Computed values

[rev-vdW-DF2] Zn2HgSe3 (P1): conduction-band effective mass = 0.22 m0
[hybrid DFT (HSE06)] AuGaS2 (R-3m, #166), substitutional oxygen on the sulfur site (O_S), 1 in every 14 substituted: computed largest spacing between adjacent energy levels near the Fermi level = 1.651 eV, computed highest occupied to lowest unoccupied eigenvalue gap = 1.651 eV
[r²SCAN+D4] MgBeSe2 (Cm, #8), neutral magnesium vacancy (V_Mg) (site 2 of 2), 48-site supercell: M_tot per cell = 2 Bohr magnetons, largest single-site spin moment (m_max) = 0.386 Bohr magnetons
[r²SCAN+SOC] Np2SO (P4/mmm, #123): magnetization M = 1.78 μ_B/atom
[HISS] Y2Te3 (Fddd), (001) surface, 6.4 Å film: ionization potential (IP) = 5.46 eV
[DD-r²SCANH] rutile GeO2 (P42/mnm): computed largest spacing between adjacent energy levels near the Fermi level = 4.978 eV, computed highest occupied to lowest unoccupied eigenvalue gap = 4.978 eV; vs experiment: band gap 4.68 eV (rutile)
[HSE12] (100)-oriented ordered In0.5Ga0.5N surface (Pmc21, #26), 8.3 Å thick: electron affinity χ = 4.06 eV
[r²SCAN+SOC] PtAgCu2 (P4/mmm), (110) surface, 3.9 Å film (remark: doubtful: it includes the strain energy of another functional's geometry): surface energy γ = 1.65 J m-2
[DFT (r2SCAN)] SrMgAu2Ge2 (P-3m1), (11-20) surface, 8.9 Å film: work function φ = 3.87 eV
[HSE06+D3(BJ)] 2H-niobium diselenide (P63/mmc, #194), substitutional zirconium on the niobium site (Zr_Nb), 1 in every 8 substituted (remark: doubtful: the cells may differ in a second way, such as a distortion that only some of them made, so their differences needn't come from the stated change): electronic DOS in a window of about ±0.4 eV centered on the Fermi energy = 0.437 states/eV per atom
[BEEF-vdW] NbTi2Si3C6 (P3m1), In substituting for Ti (site 1 of 2), 1 in 6: substitution energy = 2.32 eV
[r²SCAN+SOC] OsO2Cl2, 2D form: electronic DOS in a window of about ±0.4 eV centered on the Fermi energy = 0.643 states/eV per atom